* H_O in low-density a-InGaZnO4 (4.75 g/cm³), 0 charge state, H–Ga and H–In bond lengths 1.63 and 1.89 Å, shortest H···O distance 2.72 Å: r²SCAN (remark: a learned potential made the glass) QB(H) -0.44 e
* silicon carbide [P63mc, no. 186], interstitial H at the (3,1) single Shockley stacking fault on the (0001) plane, 4H polytype, Zhdanov symbol read towards the Si-terminated face, charge state q = +1: r²SCAN (VASP) (remark: a relaxation didn't converge) net Bader charge on H at the most stable site in or next to the fault 0.0 e, d_min(H–C) at the lowest-energy site in or beside the fault 1.114 Å, hydrogen Bader net charge away from the fault (bulk-like site) 0.0 e, d_min(H–C) far from the fault 1.114 Å